Simulation summary

amorphous InGaZnO4 of low density (5.24 g/cm³), O vacancy (charge +1; the missing O was bonded to 2 Ga and 1 Zn; nearest metals Ga at 1.6 Å, Ga at 1.8 Å, Zn at 2.0 Å, Zn at 3.1 Å and Ga at 3.7 Å) by LAK on r2SCAN geometries (remark: not checked against measurements; a learned potential made the glass; this form is never the stable one in HSE06) -> standard deviation σ of the entire In, Ga and H hyperfine pattern in ESR 42.0 mT, overall ESR hyperfine broadening from In, Ga and H nuclei (standard deviation σ, single dominant nucleus excluded) 23.5 mT, spin delocalization (participation ratio, fraction of the ~170-atom cell) 0.053